Within rev-vdW-DF2, NH2NH adsorbed on Rh(211) precovered with 1.7 acac per nm² (1.78 nm² cell, acac: acetylacetonate) is found to have a net QTAIM charge on the adsorbate of -0.13 e, a work-function difference between the surface with and without the adsorbate of -0.27 eV and a top harmonic vibrational frequency of the adsorbed species of 3349 cm⁻¹.

Within rev-vdW-DF2, BHN(C(CH3)(NCH3))(CH3) adsorbed on Ru(10-11) (remark: some starts fell apart, so it may be short-lived) is found to have a net QTAIM charge on the adsorbate of -0.55 e, a work function change upon adsorption at one adsorbate per 0.93 nm² of -1.25 eV and a top harmonic vibrational frequency of the adsorbed species of 3030 cm⁻¹.

NH₂NH* on CH₂CHCH₂-precovered Ir(211), 1.8 CH₂CHCH₂ nm⁻² (1.09 nm² surface supercell) was studied in rev-vdW-DF2, where its net QTAIM charge on the adsorbate equals -0.15 e, its work-function difference between the surface with and without the adsorbate equals -0.32 eV and its top harmonic vibrational frequency of the adsorbed species equals 3358 cm⁻¹.

atomic Ru adsorbed on Ru/Si-terminated CsCl-type RuSi(110) precovered with 4.1 F per nm² (0.97 nm² surface supercell) was studied in rev-vdW-DF2 (remark: the surface itself rearranges), where its net QTAIM charge on the adsorbate equals -0.64 e, its work-function difference between the surface with and without the adsorbate equals -0.27 eV and its top harmonic vibrational frequency of the adsorbed species equals 185 cm⁻¹.

Within rev-vdW-DF2, Cl-precovered Mo(321) (7.2 Cl per nm²) with adsorbed BH₂ (1.11 nm² surface supercell) (remark: the layer rearranges into a higher form than its reference, and a lower one may exist) is found to have a net QTAIM charge on the adsorbate of -0.71 e, a work-function difference between the surface with and without the adsorbate of -0.17 eV and a top harmonic vibrational frequency of the adsorbed species of 1926 cm⁻¹.